transition-state theory on HSE06-D3(BJ)//r²SCAN+rVV10 gives HfCl4 adsorbed on 4H-SiC(0001) surface with each outermost Si atom capped by a single H (0.98 nm² periodic slab model) (remark: not checked against measurements; on the hexagonally stacked one of this polytype's two terraces) a log10 of the rate constant of molecular desorption in s⁻¹ (150 °C) of 11.1, a log10 of the rate constant of molecular desorption in s⁻¹ (250 °C) of 12.1, a log10 of the rate constant of molecular desorption in s⁻¹ (350 °C) of 12.7 and a log10 of the rate constant of molecular desorption in s⁻¹ (450 °C) of 13.1.
harmonic transition-state theory on r²SCAN+rVV10//rev-vdW-DF2 predicts that the reaction Zn(C2H5)2F* + MoOF3* → MoO(C2H5)F3* + Zn(C2H5)F* on Mo(110) (remark: the same calculation in rev-vdW-DF2 missed its lab check on barriers; a bond is so stretched that an adsorbate may be little more than its pieces; the barrier may be far too high, as the path may not begin at the reactant's lowest pose; only an estimate, as no saddle converged) has a log10 of the forward rate constant in s⁻¹ (200 °C, per site at unit coverages) of -0.8, a log10 of the forward rate constant in s⁻¹ (300 °C, per site at unit coverages) of 1.5 and a log10 of the forward rate constant in s⁻¹ (400 °C, per site at unit coverages) of 3.2.
LAK on r²SCAN geometries gives a Ga atom (bonded to 4 O; 2.81 Å from the defect) at interstitial H (charge +1; as a hydroxyl; nearest metals Ga at 2.3 Å, In at 2.4 Å, Ga at 2.5 Å, Ga at 2.8 Å and In at 3.0 Å) in amorphous In-Ga-Zn-O (In:Ga:Zn = 2:1:1) (remark: such values missed their lab check; a learned potential made the glass) a quadrupole coupling C_Q of ⁷¹Ga of 20.1 MHz.
HISS + transition-state theory with a kT/h prefactor gives an unsaturated bond on a C atom bonded to three Si atoms, close to the interface of SiO2 on the polar faces of 4H-SiC, model 4 (0.8 Å into the 4H-SiC from interface 2, the C face, (000-1), of 4H-SiC against SiO2, total charge 0, reaction: C• + H2 → C-H + H) (remark: one path at one site in one model; the products have a lower arrangement; the same calculation in HSE06 missed its lab check) a log10 of the zero-point-corrected reverse rate per second (at 125 °C) of 10.1 and a log10 of the zero-point-corrected reverse rate per second (at 400 °C) of 11.5.
ωB97M-V/SMD//B3LYP-D4 with 12 explicit outer waters gives the aqueous half-reaction [VO2Cl(H2O)3] + H⁺ + e⁻ ⇌ [VOCl(OH)(H2O)2] + H2O (remark: the method's mean absolute error on like measurements is 0.19 V) a standard reduction potential vs SHE of 1.32 V.
CCSD(T)//PBE0-D3(BJ) gives the gas-phase reaction TaEtF4 → TaHF4 + C2H4 (remark: not checked against measurements) an activation enthalpy at 298 K (one step) of 142.5 kJ/mol.
r2SCAN predicts that oxygen vacancy in amorphous indium–gallium–zinc oxide (In:Ga:Zn atomic ratio 5:1:6) (N = 162 atoms, sample 1, E_F − E_CBM = 0, with respect to ½O2) (remark: a learned potential made the glass; not checked against measurements; the highest saddle's energy is only estimated) has a lowest formation energy plus long-range migration barrier (charge +2) of 2.36 eV.
r2SCAN predicts that an O atom (bonded to 2 In, 1 Ga and 1 Zn; 2.76 Å from the defect) at an O vacancy holding one H (charge +1; as H on metal; the missing O was bonded to 2 Ga and 1 Zn; nearest metals Ga at 1.8 Å, Zn at 2.0 Å, Ga at 2.8 Å, In at 2.9 Å and In at 3.4 Å) in amorphous InGaZnO4 (remark: such values missed their lab check; a learned potential made the glass; includes a lasting rearrangement of the glass; the sign means little, as η is near 1) has a quadrupole coupling C_Q of ¹⁷O of -3.04 MHz and a field-gradient asymmetry η of 0.95.
r2SCAN predicts that silicon-site gold in β-Si3N4 (total magnetic moment 0 μB for q = -1 and 1 μB for q = -2, metastable configuration at q = -1) (remark: a lower electronic state was found; such energies were too low in their lab check) has a vertical emission energy if radiative (electron capture at charge -1) of 2.70 eV, a vertical photoionization energy (electron release from charge -2) of 3.89 eV, a vertical emission energy if radiative (hole capture at charge -2) of 1.10 eV and a vertical photoionization energy (hole release from charge -1) of 2.29 eV.
RPBE//rev-vdW-DF2 predicts that N(CH3)2 adsorbed on Sc/Si-terminated ScSi(010) (axes c < a < b) (remark: the same calculation in rev-vdW-DF2 missed its lab check) has a formation energy (against CH4(g), NH3(g) and H2(g)) of 1.65 eV.
harmonic transition-state theory on optB88-vdW//rev-vdW-DF2 gives the reaction IrCp(CO)2* + H* → Ir(CO)2* + CpH* on Si-terminated IrSi(011) (axes b < a < c) (remark: the same calculation in rev-vdW-DF2 missed its lab check on barriers; the saddle is only one stage's, and another may be higher; DFT didn't follow the whole path; an earlier saddle may be higher) a log10 of the forward rate constant in s⁻¹ (200 °C, per site at unit coverages) of 2.4, a log10 of the forward rate constant in s⁻¹ (300 °C, per site at unit coverages) of 4.2, a log10 of the forward rate constant in s⁻¹ (400 °C, per site at unit coverages) of 5.4 and a log10 of the backward rate constant in s⁻¹ (300 °C, per site at unit coverages) of -8.2.
r2SCAN gives Zr on In's site next to interstitial O in bixbyite In2O3 in Ia-3 (charge +1, on the In site with 6 O at 2.13 to 2.23 Å) (remark: such values missed their lab check) an initial-state O 1s binding-energy shift from the perfect crystal (one atom 3.5 Å from the defect's centre) of 0.38 eV, an initial-state O 1s binding-energy shift from the perfect crystal (mean over 2 atoms 3.6 Å from the defect's centre) of 0.27 eV, an initial-state O 1s binding-energy shift from the perfect crystal (one atom 4.0 Å from the defect's centre) of 0.52 eV and an initial-state O 1s binding-energy shift from the perfect crystal (one atom 5.2 Å from the defect's centre) of 0.44 eV.
a collision-limit estimate on ωB97M(2)//PBE0-D3(BJ) predicts that the gas-phase reaction HfFCl3 → HfCl3 + F (remark: not checked against measurements) has a log10 of an upper bound on the high-pressure rate constant in s⁻¹ (200 °C) of -55.4, a log10 of an upper bound on the high-pressure rate constant in s⁻¹ (300 °C) of -42.8 and a log10 of an upper bound on the high-pressure rate constant in s⁻¹ (400 °C) of -34.0.
PBEsol (partly with r²SCAN force constants) + T-matrix and Boltzmann transport predicts that interstitial H in α-Al2O3 in R-3c (charge -1, no free-carrier scattering, 1e20 defects/cm³) (remark: the same calculation in r2SCAN missed its lab check on dopants that give free carriers; the defect's scattering is probably a little low) has a mean phonon-defect scattering rate from the force-constant change alone (2 THz) of 0.69 ns⁻¹, a mean phonon-defect scattering rate from the force-constant change alone (3 THz) of 3.6 ns⁻¹, a mean phonon-defect scattering rate from the force-constant change alone (4 THz) of 12 ns⁻¹, a mean phonon-defect scattering rate from the force-constant change alone (6 THz) of 95 ns⁻¹, a mean phonon-defect scattering rate from the force-constant change alone (8 THz) of 120 ns⁻¹ and a mean phonon-defect scattering rate from the force-constant change alone (12 THz) of 140 ns⁻¹.
optB88-vdW on rev-vdW-DF2 geometries predicts that an ordered monolayer of the silanetriol C7H10O3Si (O-H* + R-Si(OH)3 → O-Si(OH)2R* + H2O, R = benzyl) on hydroxylated α-cristobalite SiO2(101) with 4.9 OH/nm² as single silanols (surface density 2.45 molecules per nm², 1 in each cell) (remark: not checked against measurements; the silanes aren't cross-linked) has a reaction energy per molecule (from the uncoated surface and the gas, negative if favourable) of -1.35 eV.
r²SCAN+rVV10 predicts that wurtzite-type Al0.67Sc0.33N containing Ti at 12.5% of cation sites and charge-balancing cation vacancies at 4.17% of cation sites (no applied stress, one SQS realization with cell contents Al24Sc16Ti6N48, uniformly poled (one domain)) (remark: this method missed its lab check) has a piezoelectric constant d33 of 68.2 pm/V, a piezoelectric constant d31 of -22.5 pm/V, a piezoelectric constant d15 of -0.9 pm/V and a piezoelectric constant d33,f of a clamped film (along c) of 25.41 pm/V.
ωB97X-D3(BJ) predicts that gaseous AlCl(OMe) (name: chloro(methoxo)aluminium) has a Hirshfeld charge on the Al atom of 0.47 e, a Hirshfeld charge on the Cl atom of -0.23 e, a Hirshfeld charge on the methoxo ligand of -0.25 e, a Hirshfeld spin population on the Al atom of 0.84, a Hirshfeld spin population on the Cl atom of 0.10 and a Hirshfeld spin population on the methoxo ligand of 0.06.
r2SCAN predicts that an In atom (bonded to 5 O; 3.30 Å from the defect) at interstitial H (charge -1; as a hydroxyl; nearest metals Zn at 2.6 Å, Ga at 2.6 Å, Ga at 2.7 Å, In at 3.3 Å and In at 3.3 Å) in amorphous In-Ga-Zn-O (In:Ga:Zn = 1:3:2) (remark: such values missed their lab check, which had only other elements; a learned potential made the glass; metals trap two of the electrons, and in HSE06 such forms are almost never as stable as charge +1) has a quadrupole coupling C_Q of ¹¹⁵In of -201 MHz and a field-gradient asymmetry η of 0.79.
r2SCAN predicts that niobium-site phosphorus in ferroelectric LiNbO3 (remark: this charge state isn't settled) has a Bader charge of the P atom (defect charge -2) of 2.45 e.
LDA gives layered hexagonal phase of AlN with an yttrium cation fraction of 41.7%, constrained to stay flat (no applied stress, one SQS realization with cell contents Al28Y20N48) (remark: not checked against measurements) an energy relative to the wurtzite phase of 124.5 meV per formula unit.
ωB97M-V/SMD//B3LYP-D4 predicts that the cleavage of the Si–Si bond in the Si cluster model Si(OH)3-SiH3 by aqueous HF2⁻ (2 additional explicit water molecules, 1 M etchant, associative mechanism) (remark: this method missed its lab check) has a Gibbs energy barrier at 25 °C (largest rise from the reactants or any minimum reached first) of 49.3 kJ/mol, a log10 of the Eyring rate per bond in s⁻¹ (25 °C, 1 mol/L of etchant) of 4.2 and a log10 of the second-order Eyring rate constant per bond in L mol⁻¹ s⁻¹ (25 °C, dilute limit) of 4.2.
PBEsol predicts that ScOs2 in P63/mmc (remark: not checked against measurements) has a ballistic conductance per area (across the (0001) plane) of 0.987 ×10¹⁵ S/m², a ballistic conductance per area (across the (10-10) plane) of 0.501 ×10¹⁵ S/m², a ballistic conductance per area (across the (11-20) plane) of 0.509 ×10¹⁵ S/m², a ballistic conductance per area (across the (10-11) plane) of 0.704 ×10¹⁵ S/m² and a ballistic conductance per area (mean over all planes) of 0.729 ×10¹⁵ S/m².
r²SCAN+rVV10 predicts that the titanium adatom defect on an unsupported buckled honeycomb arsenic monolayer (remark: such values missed their lab check) has a transition level above valence band (0/-1) of 1.82 eV, a transition level below conduction band (0/-1) of 0.10 eV and a transition level relative to the vacuum level (0/-1) of -3.85 eV.
r²SCAN+rVV10 gives the reaction HfCp(NMe2)3 → C11H22HfN3* + H* (by C-H scission; HfCp(NMe2)3 = (cyclopentadienyl)tris(dimethylamido)hafnium) at a full inhibitor layer of 2,2,6,6-tetramethyl-3,5-heptanedione (enol) (bound by Hthd → C11H19O2* + ½ H2; 1.3 per nm²) on Cu(111) (clean surface) (1.48 nm² periodic slab model) (remark: not checked against measurements; a product has no bond to the surface, and might desorb; the inhibitors move aside, over an unknown barrier) a reaction energy (from the separated reactants to the adsorbed products) of 0.14 eV.
HSE06 gives a Hf atom (bonded to 7 O at 2.06 to 2.27 Å; 5.8 Å into the amorphous HfO2 from the interface) in a stack of HfO2 on Al2O3 (both amorphous) (remark: one small model of the interface) an intrinsic-atomic-orbital (IAO) charge of Hf (ground state) of 1.60 e.
B3LYP-D4/C-PCM gives the transition state in the aqueous cleavage of the Si-O bond of Si(CH3)3-OSi(OH)3 (a cluster model of a silylated oxide or low-k film) by H2SO4 (3 further explicit waters, etchant at 1 mol/L, its parts already together, direct path with no adduct; at this point: Si-O forms, Si-O breaks and 2 H transfers) a Si-O distance (bond to the leaving group) of 1.986 Å, a magnitude of the imaginary frequency of 115 cm-1, a Si-O distance (forming bond) of 2.183 Å and an angle between the forming bond and the bond to the leaving group of 174 degrees.
r2SCAN predicts that an O atom (bonded to 3 In and 1 Zn; 3.87 Å from the defect) at an O vacancy holding two H (charge +2; as one H on metal and a hydroxyl; the missing O was bonded to 3 In and 1 Ga; nearest metals In at 2.2 Å, In at 2.2 Å, In at 2.3 Å, Ga at 2.4 Å and In at 3.1 Å) in amorphous In-Ga-Zn-O (In:Ga:Zn = 4:1:1) (remark: not checked against measurements; a learned potential made the glass; without the cell's charged background, about 0.2 eV higher per unit of positive charge; with the core hole its sign may differ) has an initial-state O 1s binding-energy shift (relative to its element's mean in the defect-free film) of 0.19 eV and an initial-state O 1s binding-energy shift (relative to the same atom without the defect) of 0.25 eV.
optB88-vdW//rev-vdW-DF2 gives the reaction (Cp)* + O* → cyclo[CCHCHCHCH]* + OH* on Ru(10-11) (remark: not checked against measurements) a reaction energy (each species adsorbed separately) of 0.61 eV.
ωB97M-V//r²SCAN+rVV10 predicts that the reaction Hf(C2H5)3* + F* + Zn(C2H5)2(g) → Hf(C2H5)4* + ZnF(C2H5)(g) at a top Hf atom (originally bonded to 5 F and 1 O) on F-covered amorphous HfO2 (6.7 F atoms/nm²) (in-plane supercell area: 1.19 nm2) (remark: not checked against measurements; a state may be metastable; one patch of a glass that a learned potential made; the surface is metastable, as it has a lower form) has a reaction energy of the ligand's uptake of 2.09 eV.
ωB97M-V/C-PCM//B3LYP-D4 gives aqueous-phase scission of the germanium–oxygen bond in GeF3-OGe(OH)3 (a molecular model for GeO2) by the HF2⁻ ion (3 additional explicit water molecules, 1 M etchant, associative mechanism) (remark: this method missed its lab check; no saddle was found, so a constrained structure stands in for it; in ωB97M-V/SMD it lies below a neighboring minimum, so is no barrier from that side) a Gibbs energy of the first transition state relative to the separated reactants (Ge-F forms and H transfer, 25 °C) of 5.2 kJ/mol.
PBEsol gives Os solute substituting for Ir at the 60° dislocation with Burgers vector 1/2⟨110⟩ in Ir in Fm-3m (b = 1/2⟨110⟩, line direction ⟨110⟩, slip plane (111), defect spacing of 8.1 Å along the line) (remark: the same calculation in r2SCAN missed its lab check in other metals) a binding energy to the dislocation (positive if they attract) of 0.03 eV.
harmonic transition-state theory on rev-vdW-DF2 gives Si* + CoCl2* → SiCl* + CoCl* on Si-terminated CoSi2(111) (remark: this method missed its lab check on barriers) a log10 of the forward rate constant in s⁻¹ (200 °C, per site at unit coverages) of 7.4, a log10 of the forward rate constant in s⁻¹ (300 °C, per site at unit coverages) of 8.4, a log10 of the forward rate constant in s⁻¹ (400 °C, per site at unit coverages) of 9.0 and a log10 of the backward rate constant in s⁻¹ (300 °C, per site at unit coverages) of 6.0.